Pb3BrCl5, nanosheet / PBEsol (remark: doubtful: it includes the strain energy of another functional's geometry) / ΔE_mix vs. isostructural 2D PbBr2 and 2D PbCl2 0.356 meV atom⁻¹